First-principles data

| formula | symmetry | system | expt. | functional | remark | result |
|---|---|---|---|---|---|---|
| Ti2CoAl3 | P4/mmm, #123 | - | - | WC | - | computed band gap 0.00 eV |
| ErWO4 | Cmmm, #65 | - | - | PBEsol+SOC | doubtful | magnetic moment per atom 0.44 μB/atom |
| CuAlO2 (copper aluminum oxide) | I-42d, #122 | - | - | HSE06 | - | lowest Γ-point phonon frequency excluding acoustic modes (imaginary reported as negative) 35.02 cm-1 |
| CaCoSn | P4/nmm, #129 | - | - | r2SCAN | without LO-TO splitting | highest-frequency Γ mode without LO–TO splitting 211 cm-1 |
| In3Al2As3P2 | Cm | - | - | r2SCAN | - | computed band gap 1.31 eV |
| KLaTl2I6 | R3, #146 | - | - | r2SCAN | without LO-TO splitting | highest-frequency Γ mode without LO–TO splitting 127 cm-1 |
| Co3N | P-6m2 | - | - | WC | - | density of electronic states g(E) within roughly 0.2 eV on either side of the Fermi level 0.704 states/eV per atom; average Fermi velocity 2.452 10⁵ m/s; spin polarisation near the Fermi level -69.02 %; highest spin moment of any atom 1.913 μB |
| Hg3PbSe4 | P-43m, #215 | - | - | LDA | - | transverse elastic wave velocity in the polycrystal 0.768 km/s; Debye characteristic temperature from elastic data 83.72 K |
| TiAlN2 | I4_1/amd, #141 | - | Ti0.5Al0.5N (alloy): Young's modulus 450 GPa (film, approximate, sputtered coating, residual stress -1.5 GPa) | PET-OMat-S (machine-learned potential) | - | VRH shear modulus G 160.8 GPa; modulus of elasticity (Hill average) 395.4 GPa; C11 458.5 GPa; C12 145.7 GPa; C13 125.2 GPa; C33 484.2 GPa |
| HfSi5C6 | R3, #146 | - | - | GW (G0W0 from PBE) | - | computed minimum direct energy gap 2.850 eV |
| Sb2Se2Te | R-3m, #166 | at 3 GPa | - | r2SCAN+D3(BJ) | without LO-TO splitting | highest-frequency Γ mode without LO–TO splitting 206 cm-1 |
| Cs2AlF5 (cesium pentafluoroaluminate) | P4/mmm, #123 | - | - | PBEsol | - | low-frequency dielectric constant 6.2 |
| Y2In2Se3S3 | P1 | - | - | SevenNet-0 (machine-learned potential) | - | volume 26.4 Å³/atom |
| PtNiCuAl3 | P4mm, #99 | - | - | r2SCAN | - | lowest Γ-point phonon frequency excluding acoustic modes (imaginary reported as negative) 90.29 cm-1 |
| CaMg5P4 | P-3m1, #164 | - | - | HSE06 | - | computed band gap 1.97 eV |
| Ca2FeO3 | Immm, #71 | - | - | optB86b-vdW | doubtful | highest spin moment of any atom 2.125 μB |